{"compound": "B4PN3", "space_group": "Cm", "method": "r2SCAN+rVV10", "remark": "doubtful: it includes the strain energy of another functional's geometry", "mixing enthalpy with respect to P63mc BN and P63mc BP [meV/atom]": 498.8}